Simulation summary

At the r2SCAN-D4//ωB97X-D3(BJ) level, gaseous WCpH2⁺ (triplet, cation of: (cyclopentadienyl)dihydridotungsten) (remark: the singlet is spin-contaminated, so the true gap is probably about twice this) shows an electronic energy of the singlet state with respect to the triplet state of 0.24 eV. At the ωB97M-V//ωB97X-D3(BJ) level, gaseous Zr(OiPr)⁺ (triplet, cation of: isopropoxozirconium) (remark: the singlet is spin-contaminated, so the true gap is probably about twice this) shows an electronic energy of the singlet state with respect to the triplet state of 0.16 eV. At the B2GP-PLYP-D3(BJ)//ωB97X-D3(BJ) level, gaseous OsOF3⁺ (triplet, cation of: trifluorooxoosmium) shows an electronic energy of the singlet state with respect to the triplet state of 0.17 eV. At the B2GP-PLYP-D3(BJ)//ωB97X-D3(BJ) level, gaseous PtOF⁻ (triplet, anion of: fluorooxoplatinum) (remark: the singlet is spin-contaminated, so the true gap is probably about twice this) shows an electronic energy of the singlet state with respect to the triplet state of 0.30 eV. At the r2SCAN-D4//ωB97X-D3(BJ) level, gaseous RuMe3⁺ (triplet, cation of: trimethylruthenium) (remark: the singlet is spin-contaminated, so the true gap is probably about twice this) shows an electronic energy of the singlet state with respect to the triplet state of 0.33 eV. According to PBE0-D3(BJ)//ωB97X-D3(BJ), gaseous RuCl(CO)⁻ (triplet, anion of: carbonylchlororuthenium) (remark: the singlet is spin-contaminated, so the true gap is probably about twice this) has an electronic energy of the singlet state with respect to the triplet state of 0.35 eV. According to r2SCAN-D4//ωB97X-D3(BJ), gaseous Ta(NH2)2⁻ (triplet, anion of: diamidotantalum) (remark: the singlet is spin-contaminated, so the true gap is probably about twice this) has an electronic energy of the singlet state with respect to the triplet state of -0.01 eV. At the ωB97M-V//ωB97X-D3(BJ) level, gaseous MoCpCl2⁻ (triplet, anion of: dichloro(cyclopentadienyl)molybdenum) (remark: the singlet is spin-contaminated, so the true gap may differ much) shows an electronic energy of the singlet state with respect to the triplet state of 0.31 eV. At the B2GP-PLYP-D3(BJ)//ωB97X-D3(BJ) level, gaseous Bi(SH) (name: (sulfanyl)bismuth) (remark: the singlet is spin-contaminated, so the true gap is probably about twice this) shows an electronic energy of the singlet state with respect to the triplet state of 0.25 eV. According to ωB97M-V//ωB97X-D3(BJ), gaseous TiCp⁻ (triplet, anion of: (cyclopentadienyl)titanium) (remark: the singlet is spin-contaminated, so the true gap is probably about twice this; a ground state's spin is unsure) has an electronic energy of the singlet state with respect to the triplet state of 0.38 eV. According to r2SCAN-D4//ωB97X-D3(BJ), gaseous TiCl2(NH2)⁻ (triplet, anion of: amidodichlorotitanium) (remark: the singlet is spin-contaminated, so the true gap may differ much) has an electronic energy of the singlet state with respect to the triplet state of 0.16 eV. At the r2SCAN-D4//ωB97X-D3(BJ) level, gaseous NiCp2 (name: bis(cyclopentadienyl)nickel) (remark: the singlet is spin-contaminated, so the true gap is probably about twice this) shows an electronic energy of the singlet state with respect to the triplet state of 0.35 eV. According to PBE0-D3(BJ)//ωB97X-D3(BJ), gaseous OsF3⁺ (triplet, cation of: osmium trifluoride) (remark: the singlet is spin-contaminated, so the true gap is probably about twice this) has an electronic energy of the singlet state with respect to the triplet state of 0.40 eV. According to PBE0-D3(BJ)//ωB97X-D3(BJ), gaseous VOF (name: fluorooxovanadium) (remark: the singlet is spin-contaminated, so the true gap is probably about twice this) has an electronic energy of the singlet state with respect to the triplet state of 0.33 eV. According to ωB97M-V//ωB97X-D3(BJ), gaseous ZrClBr (name: bromochlorozirconium) (remark: the singlet is spin-contaminated, so the true gap is probably about twice this) has an electronic energy of the singlet state with respect to the triplet state of 0.09 eV. According to B2GP-PLYP-D3(BJ)//ωB97X-D3(BJ), gaseous C2F3⁺ (triplet, cation of: trifluorovinyl radical) (remark: a ground state's spin is unsure) has an electronic energy of the singlet state with respect to the triplet state of 0.18 eV. At the ωB97M-V//ωB97X-D3(BJ) level, gaseous MoO(OMe)⁺ (triplet, cation of: methoxooxomolybdenum) (remark: the singlet is spin-contaminated, so the true gap is probably about twice this) shows an electronic energy of the singlet state with respect to the triplet state of 0.32 eV. According to ωB97M-V//ωB97X-D3(BJ), gaseous C5Me5⁺ (triplet, cation of: pentamethylcyclopentadienyl radical) (remark: the singlet is spin-contaminated, so the true gap is probably about twice this) has an electronic energy of the singlet state with respect to the triplet state of 0.10 eV. At the ωB97M-V//ωB97X-D3(BJ) level, gaseous NbBr4⁻ (triplet, anion of: niobium tetrabromide) (remark: the singlet is spin-contaminated, so the true gap is probably about twice this) shows an electronic energy of the singlet state with respect to the triplet state of 0.32 eV. According to r2SCAN-D4//ωB97X-D3(BJ), gaseous MoH2F2 (name: difluorodihydridomolybdenum) (remark: the singlet is spin-contaminated, so the true gap may differ much; a ground state's spin is unsure) has an electronic energy of the singlet state with respect to the triplet state of 0.22 eV. At the r2SCAN-D4//ωB97X-D3(BJ) level, gaseous IrF3(OH)⁻ (triplet, anion of: trifluoro(hydroxo)iridium) (remark: the singlet is spin-contaminated, so the true gap is probably about twice this) shows an electronic energy of the singlet state with respect to the triplet state of 0.31 eV. At the PBE0-D3(BJ)//ωB97X-D3(BJ) level, gaseous Si(NH3) (name: amminesilicon) (remark: the singlet is spin-contaminated, so the true gap is probably about twice this) shows an electronic energy of the singlet state with respect to the triplet state of 0.25 eV. At the B2GP-PLYP-D3(BJ)//ωB97X-D3(BJ) level, gaseous Co(CO)4⁺ (triplet, cation of: tetracarbonylcobalt) (remark: a ground state's spin is unsure) shows an electronic energy of the singlet state with respect to the triplet state of -0.09 eV. According to PBE0-D3(BJ)//ωB97X-D3(BJ), gaseous Nb(O)H (name: hydridooxoniobium) (remark: the singlet is spin-contaminated, so the true gap is probably about twice this) has an electronic energy of the singlet state with respect to the triplet state of 0.32 eV.